TiVAs (P4/nmm), (100) surface, 5.3 Å film by r²SCAN → γ_surf 2.12 J/m²
Ba-Rh-Ni compound Ba2RhNi2 (#166), (11-20) facet, 4.2 Å slab by GGA-PBEsol → γ_surf 0.87 J/m²
NaSO4 (#2), (001) facet, 17.3 Å slab by SOGGA (remark: doubtful: it includes the strain energy of another functional's geometry) → γ_surf 0.21 J/m²
lead diselenide (#140), (100) facet, 12.8 Å slab by r²SCAN+rVV10 → γ_surf 0.53 J/m²
Ta4Pd (Fmmm), (010) surface, 9.0 Å film by HISS (remark: doubtful: it includes the strain energy of another functional's geometry) → γ_surf 2.59 J/m²
NbSe4 (niobium selenide) (#124), (100) facet, 5.9 Å slab by PET-OMat-S (machine-learned potential) → γ_surf 0.06 J/m²
In2PSb (#11), (010) facet, 5.5 Å slab by PET-OMAD-S (machine-learned potential) → γ_surf 0.42 J/m²
HgZn2Te3 (mercury zinc telluride) (#44), (010) facet, 6.6 Å slab by r²SCAN → γ_surf 0.32 J/m²
Ca2Zn3Ge (Pmc21), (010) surface, 7.7 Å film by r²SCAN+SOC (remark: doubtful: it includes the strain energy of another functional's geometry) → γ_surf 1.02 J/m²
Sc-Ru-Co-Ga compound ScRu2CoGa4 (#166), (11-20) facet, 6.4 Å slab by PET-OMat-S (machine-learned potential) → γ_surf 1.26 J/m²
Ti-Ag compound Ti2Ag (#139), (101) facet, 14.1 Å slab by GGA-PBEsol → γ_surf 2.07 J/m²
Ti3Zn2O (titanium zinc oxide) (#213), (001) facet, 10.1 Å slab by HSE (remark: doubtful: it includes the strain energy of another functional's geometry) → γ_surf 2.01 J/m²
Zr-Ru-Co compound Zr5RuCo4 (#123), (101) facet, 9.3 Å slab by GGA-PBEsol → γ_surf 2.46 J/m²
MgLu2TiO6 (magnesium lutetium titanium oxide) (#14), (010) facet, 8.3 Å slab by r²SCAN+rVV10 → γ_surf 1.74 J/m²
CaAgGe2 (calcium silver germanide) (#62), (110) facet, 9.2 Å slab by HSE (remark: doubtful: it includes the strain energy of another functional's geometry) → γ_surf 0.83 J/m²
Mo-Ir compound MoIr2 (#62), (100) facet, 9.5 Å slab by r²SCAN → γ_surf 3.14 J/m²